Simulation summary

Compound	Space group	System	Functional	Remark	Result
ordered In0.625Ga0.375Se0.625S0.375	#156	phosphorus on the sulfur site (site 1 of 3), 1 in 9	SevenNet-l3i5+D3(BJ) (machine-learned potential)	-	substitution energy 1.33 eV
WMo3CrC5	#38	-	vdW-DF-C09	-	density of states within about 0.4 eV of the Fermi level 0.249 states/eV per atom
Ag2CuAl2(10-11) surface	#166	9.9 Å film	DFT-LDA	-	density of states within about 0.2 eV of the Fermi level 0.325 states/eV per atom
CoNi4Si10	#12	germanium on the silicon site (site 1 of 5), 1 in 30	r²SCAN	-	lattice constant a 6.571 Å; lattice constant b 3.796 Å; lattice constant c 15.66 Å; mean distance from the doped site to its 4 nearest neighbours 2.365 Å; change in volume per atom 0.623 %
LaY4Au5	#123	-	r2SCAN+SOC	doubtful: it includes the strain energy of another functional's geometry	energy of formation -0.94 eV per atom
KHI2	I4/mcm	(100) surface, 7.9 Å film	vdW-DF3-opt1	-	surface energy 0.18 J/m²
alpha-Zn3P2	P42/nmc	Ru substituting for Zn (site 3 of 3), 1 in 24	r²SCAN	-	substitution energy 1.57 eV
B-Ta2O5	C2/c	(001) surface, 10.7 Å film	GGA-PBEsol	-	surface energy 1.73 J/m²